First-principles data

compound	space group	functional	result
tetragonal HSb2Ti4(001) surface	#139	r2SCAN+rVV10	specific surface energy 1.09 J m⁻²
rhombohedral Ba2Ir3Li	#166	PBE	heat of formation -0.12 eV/atom